Calculated properties

formula  symmetry  case  theory  mean lattice thermal conductivity at 300 K by the Boltzmann equation in a learned potential [W/(m K)]  lattice thermal conductivity in its best direction at 300 K by the Boltzmann equation in a learned potential [W/(m K)]  lattice thermal conductivity in its worst direction at 300 K by the Boltzmann equation in a learned potential [W/(m K)]  ratio of the best direction's lattice thermal conductivity to the worst's at 300 K by the Boltzmann equation in a learned potential  mean lattice thermal conductivity with one isotope of each element at 300 K by the Boltzmann equation in a learned potential [W/(m K)]  mean width of the phonons, as a share of their frequency, at 300 K by the Boltzmann equation in a learned potential [%]
NbLiO₂  P6₃/mmc  temperature: 300, grain: 20  Boltzmann equation in PET-MAD, on a structure that the potential relaxed and DFT didn't  12.91  17.11  4.52  3.79  12.99  2.4
BeLi₂Cl₄  R-3  temperature: 300  Boltzmann equation in PET-MAD, on a structure that the potential relaxed and DFT didn't  0.61  0.73  0.55  1.33  0.61  6.6